Ru(10-11) surface reaction CpH_ads → Cp_ads + H_ads by rev-vdW-DF2 (remark: not checked against measurements) -> ΔE_rxn (species adsorbed separately) -0.66 eV
the reaction BHF* → BH* + F* on Mo(110) by optB88-vdW//rev-vdW-DF2 (remark: not checked against measurements) -> ΔE_rxn (species adsorbed separately) 0.09 eV
the reaction RhCp(CO)2* → Rh(CO)2* + (Cp)* on Rh(211) by r2SCAN+rVV10//rev-vdW-DF2 (remark: this method puts whole depositions too far uphill; a bond is so stretched that an adsorbate may be little more than its pieces; the slab's lower magnetic state isn't used) -> ΔE_rxn (species adsorbed separately) -0.19 eV
the reaction cyclo[CH(SiH2)CHCHCHCH]* → (Cp)* + SiH2* on Ni-terminated δ-Ni2Si(100) (axes b < a < c) by RPBE//rev-vdW-DF2 (remark: not checked against measurements) -> ΔE_rxn (species adsorbed separately) 0.23 eV
decomposition of adsorbed Al(CH₂CHCH₂)(CH₃)₂ to adsorbed Al(CH₃)₂ and adsorbed CH₂CHCH₂ on Al/Ir-terminated IrAl(110) by RPBE//rev-vdW-DF2 (remark: this method puts whole depositions too far uphill) -> ΔE_rxn (species adsorbed separately) -0.46 eV
decomposition of adsorbed Co(PF₃)₃ to adsorbed Co(PF₃)₂ and adsorbed PF₃ on Al/Co-terminated CoAl(110) by rev-vdW-DF2 (remark: this method puts whole depositions too far uphill) -> ΔE_rxn (species adsorbed separately) -0.65 eV
bare Cu(111), reaction RuCp2 → C10H9Ru* + H* (by C-H scission; RuCp2 = bis(cyclopentadienyl)ruthenium) at a full inhibitor layer of ethanol (bound by EtOH → C2H5O* + ½ H2; 4.7 per nm²), 1.48 nm² cell by optB88-vdW//r2SCAN+rVV10 (remark: not checked against measurements; the inhibitors move aside, over an unknown barrier) -> adsorbed-product state energy with respect to the isolated reactants 0.69 eV
dimer-reconstructed Si(100)-(2×1) surface with each dimer atom capped by one F, etch step (*Si)2GeF2 + F(g) → Ge-F-Si, with the radical bridging the two atoms whose bond has parted (F• breaking the Ge-Si back bond, from the Ge side; once the site has reacted with 1 F2; Ge in place of the reacting Si atom), in-plane supercell area: 1.18 nm2 by RPBE//r2SCAN+rVV10 (remark: not checked against measurements; its electronic state is in doubt; other bonds change too) -> energy of reaction, separated reactants to product -2.39 eV
AlHBr₂* → AlHBr* + Br* on Al/Sc-terminated Al₃Sc(111) by rev-vdW-DF2 (remark: this method puts whole depositions too far uphill) -> ΔE_rxn (species adsorbed separately) -0.27 eV
methyl-functionalized amorphous SiO₂ (model of SiOCH) with 2.8 Si-CH₃/nm² and 1.4 OH/nm², reaction Ru(tmm)(CO)3 → Ru(tmm)(CO)2* + CO (Ru(tmm)(CO)3 = tricarbonyl(trimethylenemethane)ruthenium) at a full inhibitor layer of butyltrihydroxysilane (bound by Si(nBu)(OH)3 → SiC4H11O3* + H*; 2.8 per nm²), less one molecule per cell,, 1.45 nm² periodic slab model by HSE06-D3(BJ)//r2SCAN+rVV10 (remark: not checked against measurements; one patch of a glass that a learned potential made; the slab may have a lower form) -> adsorbed-product state energy with respect to the isolated reactants 1.10 eV, overall reaction energy, separated reactants to separated products 1.31 eV
SiFN(CH₃)₂* dissociation to SiN(CH₃)₂* + F* on Si-terminated IrSi(011) (cell axes ordered b < a < c) by rev-vdW-DF2 (remark: not checked against measurements) -> ΔE_rxn (species adsorbed separately) 0.44 eV
RuH₂(PF₃)₄* → RuH(PF₃)₄* + H* on Ru/Si-terminated RuSi(110) with the CsCl structure by RPBE//rev-vdW-DF2 (remark: this method puts whole depositions too far uphill) -> ΔE_rxn (species adsorbed separately) -0.06 eV
the reaction CH2CO* + O* → CHCO* + OH* on Ir(111) by RPBE//rev-vdW-DF2 (remark: not checked against measurements) -> ΔE_rxn (species adsorbed separately) -0.15 eV
a-Si₃N₄ surface bearing 4.3 NH₂ groups and 4.3 NH groups per nm², reaction [C5H7O2]* + HfCp2Cl2 → Cl* + [C5H7O2]Hf(C5H5)2Cl (HfCp2Cl2 = dichlorobis(cyclopentadienyl)hafnium) at a full inhibitor layer of acetylacetone (enol) (bound by Hacac + NH2* → C5H7O2* + NH3; 3.4 per nm²), less one molecule per cell,, 1.16 nm² periodic slab model by HSE06-D3(BJ)//r2SCAN+rVV10 (remark: not checked against measurements; its edge-sharing tetrahedra may be unusually reactive; one patch of a glass that a learned potential made; the slab has a lower form) -> overall reaction energy, separated reactants to separated products 1.01 eV
clean Co(0001) surface, reaction Ru(EtCp)2 → Ru(EtCp)* + EtCp* (Ru(EtCp)2 = bis(ethylcyclopentadienyl)ruthenium) at a full inhibitor layer of aniline (bound by aniline → C6H6N* + ½ H2; 2.0 per nm²), 1.47 nm² periodic slab model by r2SCAN+rVV10 (remark: not checked against measurements; the inhibitors move aside, over an unknown barrier) -> adsorbed-product state energy with respect to the isolated reactants -0.13 eV
SiHCl₃* → SiHCl₂* + Cl* on C49 TiSi₂(021) (Si-terminated, a < c < b setting) by r2SCAN+rVV10//rev-vdW-DF2 (remark: not checked against measurements) -> ΔE_rxn (species adsorbed separately) -1.36 eV
elementary step CH₂CH* + * → CH₂* + CH* on Si-terminated TaSi₂(10-12) by rev-vdW-DF2 (remark: not checked against measurements; the surface itself rearranges) -> ΔE_rxn (species adsorbed separately) -0.31 eV
the reaction Ti(N(CH3)2)(NH2)(Cp)* → Ti(NH2)(Cp)* + N(CH3)2* on N/Ti-terminated TiN(100) by r2SCAN+rVV10//rev-vdW-DF2 (remark: this method puts whole depositions too far uphill) -> ΔE_rxn (species adsorbed separately) 0.95 eV
clean W(110) surface, reaction C4H10O3P* + H2O → BuPO3H2 + OH* at a full inhibitor layer of butylphosphonic acid (bound by BuPO3H2 → PC4H10O3* + ½ H2; 5.4 per nm²), 1.48 nm² periodic slab model by rev-vdW-DF2//r2SCAN+rVV10 (remark: r2SCAN+rVV10 missed its lab check on layers' densities and losses; other bonds change too) -> adsorbed-product state energy with respect to the isolated reactants 0.63 eV, overall reaction energy, separated reactants to separated products 1.49 eV, product desorption energy 0.86 eV
the reaction cyclo[CH2CH2CH2CH2CH]* → cyclo[CH2CH2CH2CHCH]* + H* on Al-terminated RuAl(100) by r2SCAN+rVV10//rev-vdW-DF2 (remark: not checked against measurements) -> ΔE_rxn (species adsorbed separately) 0.57 eV
elementary step SiI₃OCH₃* + * → CH₃O* + SiI₃* on Si-terminated NbSi₂(10-12) by rev-vdW-DF2 (remark: not checked against measurements) -> ΔE_rxn (species adsorbed separately) -1.29 eV